Calculated properties

crystal; case; method; remark; result
Si(100)(2×1)-F, one F atop each dimer atom; "etch step (*Si)GeF3 + F2(g) → *SiF + GeF4(g) (F2 breaking the last Ge-Si back bond; once the site has reacted with 2 F2; Ge in place of the reacting Si atom), 1.18 nm² surface cell"; rev-vdW-DF2//r2SCAN+rVV10; not checked against measurements; "adsorption energy before reaction (negative if bound) -0.07 eV; reaction energy (from the separated reactants to the separated products) -5.92 eV"
β-Si3N4(0001) with 6.0 NH2 and 6.0 NH per nm²; "etch step (*N)2(*NH)SiF + H2O(g) → (*N)2SiF(OH)···*NH2 (H2O adding across the Si-N back bond (to *NH); biaxially strained by +2%), 1.56 nm² cell"; rev-vdW-DF2//r2SCAN+rVV10; not checked against measurements; "adsorption energy before reaction (negative if bound) -0.41 eV; reaction energy (from the separated reactants to the product) 0.53 eV"
α-quartz SiO2(0001) with 9.7 geminal silanols per nm²; "etch step (*O)SiF3 + PF5(g) → *OPF4 + SiF4(g) (PF5 breaking the last Si-O back bond; once the site has reacted with 1 HF), 1.44 nm² cell"; rev-vdW-DF2//r2SCAN+rVV10; not checked against measurements; "adsorption energy before reaction (negative if bound) -0.19 eV; reaction energy (from the separated reactants to the separated products, at the best site found) 0.15 eV"
Ge(111), with one Cl on each top Ge atom; etch step (*Ge)3GeCl + H2O(g) → (*Ge)2GeCl(OH) + *GeH (H2O breaking the Ge-Ge back bond), 1.25 nm² cell; rev-vdW-DF2//r2SCAN+rVV10; not checked against measurements; "adsorption energy before reaction (negative if bound) -0.12 eV; reaction energy (from the separated reactants to the product) 1.04 eV"
clean Si0.5Ge0.5(001)-(2×1), coherently strained to the Si lattice constant (−2.0%); "reaction SiH4(g) → SiH3* + H* (dissociative adsorption; SiH3 goes to the Si atom and H to the Ge atom) at the two atoms of one dimer (bare Si and bare Ge), 2.36 nm² surface cell"; RPBE//r2SCAN+rVV10; "not checked against measurements; one random arrangement of the alloy"; "adsorption energy before reaction (negative if bound) 0.23 eV; reaction energy (from the separated reactants to the product) -1.22 eV"
GaAs(110) (clean surface); etch step HF(g) → F (on 1 Ga) + H (on 1 As) (HF splitting its H-F bond, starting over Ga and As), 1.35 nm² surface cell; r2SCAN+rVV10; not checked against measurements; "adsorption energy before reaction (negative if bound) -0.58 eV; reaction energy (from the separated reactants to the product) -0.69 eV; energy of the same dissociation (from the separated reactants to its lowest product found, which may be bonded otherwise than in the equation) -0.93 eV"
bare (-111) surface of monoclinic HfO2; reaction SiMe3Cl → SiMe3* + Cl* (dissociative adsorption), 1.31 nm² surface cell; RPBE//r2SCAN+rVV10; not checked against measurements; "adsorption energy before reaction (negative if bound) 0.21 eV; reaction energy (from the separated reactants to the product) -0.59 eV"
amorphous InGaZnO4 with an areal OH density of 6.9 groups/nm²; "reaction O-Ta(NMe2)4* + H2O → O-Ta(NMe2)3(OH)* + HNMe2 (co-reactant's ligand exchange; following O-H* + Ta(NMe2)5 → O-Ta(NMe2)4* + HNMe2; the grafted Ta is bonded to two O of the surface), 1.16 nm² surface cell"; rev-vdW-DF2//r2SCAN+rVV10; "not checked against measurements; one patch of a glass that a learned potential made"; "adsorption energy before reaction (negative if bound) -0.76 eV; reaction energy (from the separated reactants to the separated products) -0.65 eV; reaction energy (from the separated reactants to the adsorbed products, before desorption) -0.86 eV; desorption energy of the gaseous product 0.22 eV"